{"compound": "BaSnGe2", "space_group": "Cmcm", "method": "r²SCAN", "remark": "doubtful: it includes the strain energy of another functional's geometry", "energy of mixing ΔE_mix (reference states: BaSn3 and BaGe3, both in space group P63/mmc) [meV per atom]": 27.70}